First-principles data

formula & system & method & remark & average reaction energy per adsorbate (uncoated surface and gas as reference, negative = favourable) [eV] & SAM formation energy per area vs the unfunctionalized surface and gas-phase precursor (favorable when negative) [eV/nm²] \\
\hline
bare (0001)-oriented α-Al₂O₃ substrate & ordered monolayer of the thiol C10H5F17S (R-SH → RS* + H*, R = 1H,1H,2H,2H-perfluorodecyl, H* on a surface anion), 2.04 molecules/nm², 2 per cell & rev-vdW-DF2 & not checked against measurements; a surface atom has sunk, which raises the work function, and another form may be as low & -2.57 & -5.3 \\